Computed values

| Formula | Symmetry | Case | Functional | Result |
|---|---|---|---|---|
| Ni3N | P6322 | +1% uniaxial strain along [1-100], other dimensions held | r2SCAN meta-GGA | average distance from each atom to its closest neighbor 1.867 Å; shortest Ni nearest-neighbour distance 1.866 Å; longest Ni–X distance (X = first-shell neighbor) 1.871 Å |
| SrPbSnO4 | No. 63 | fixed SrCaSnO4 cell | HSE06 hybrid DFT | average distance from each atom to its closest neighbor 2.103 Å; mean distance between the Pb site and its first-shell neighbors 2.273 Å |
| AlCu6 | No. 12 | fixed CoCu6 cell | DFT (PBEsol) | average distance from each atom to its closest neighbor 2.483 Å; ⟨dNN⟩ (Al site, 12-fold coordination) 2.519 Å |
| NaBa2Sr2B3N6 | No. 69 | fixed NaSr2Pb2B3N6 cell | HSE06 hybrid DFT | average distance from each atom to its closest neighbor 1.801 Å; ⟨dNN⟩ (Ba site, 6-fold coordination) 2.794 Å |